compound & theory & remark & thermochemical threshold at 0 K [eV] \\
\hline
gas-phase dissociative electron attachment e⁻ + Sn(tBu)(NMe2)2 → Sn(tBu)(NMe2) + NMe2⁻ & PBE0-D3(BJ)//ωB97X-D3(BJ) & not checked against measurements & 0.78 \\
gas-phase dissociative ionization e⁻ + SiMe3(iBu) → SiMe2(iBu) + CH3⁺ + 2 e⁻ & PBE0-D3(BJ)//ωB97X-D3(BJ) & not checked against measurements & 13.74 \\
gas-phase dissociative ionization e⁻ + In(OMe) → In⁺ + OCH3 + 2 e⁻ & B2GP-PLYP-D3(BJ)//ωB97X-D3(BJ) & not checked against measurements & 9.21 \\
gas-phase DEA reaction Si(SiH$_3$)Cl$_3$ + e⁻ → Si(SiH$_3$)Cl$_2$⁻ + Cl & PBE0-D3(BJ)//ωB97X-D3(BJ) & not checked against measurements & 2.14 \\